| Compound | Symmetry | System | Theory | Remark | Valence band maximum below the vacuum level [eV] |
|---|---|---|---|---|---|
| Sb3AsSe6 | P21/m, no. 11 | nanosheet, 2L | vdW-DF2 | - | 5.15 |
| Ba2AuP | Fm-3m, no. 225 | (110) surface, d_slab = 8.3 Å | r2SCAN+D3(BJ)-ATM+SOC | - | 2.99 |
| CaTlTeI | - | S substituting for I in a sheet, 1 in 9 | LDA | doubtful | 6.26 |
| K2PbSSe | P21/m | (010) surface, 8.6 Å film | PBEsol | - | 3.59 |
| Sn2GeSi | Pm, no. 6 | (010) surface, hydrogen-terminated film, 14.8 Å thick | r2SCAN | - | 4.53 |
| BaSn2Te3 | C2/c | (100) surface, 14.0 Å film | TPSS | - | 5.33 |
| double perovskite In2MnNiO6 | - | (010) surface, d_slab = 5.3 Å | PBEsol | - | 5.34 |
| In3GaPAs3 | Cm, no. 8 | (010) surface, d_slab = 6.3 Å | PBEsol | - | 5.03 |
| PtTeCl2 | P-1, no. 2 | nanosheet, 4L | HSE06 | - | 7.47 |
| CuC4NH3I | P-1 | sheet, 1 layer | mBEEF | - | 4.52 |
| AlCl3 | R-3, no. 148 | nanosheet, 4L | rev-vdW-DF2 | - | 8.06 |
| La2ZnPtO6 | R-3, no. 148 | (11-20) surface, d_slab = 8.5 Å | WC | - | 5.26 |